| compound | space group | case | method | remark | highest optical phonon frequency at Γ [cm-1] |
|---|---|---|---|---|---|
| tetragonal Mg2SSe | P4/mmm | -1.5% uniaxial deformation along [110] | DFT-PBEsol | without LO-TO splitting | 274 |
| HfTiN | Pm | - | PET-OMat-S (machine-learned potential) | without LO-TO splitting | 575 |